orthorhombic Ag1 Ir2 Rh1 in No. 25
functional: PBEsol+DMFT
calculated electronic band gap: 0.00 eV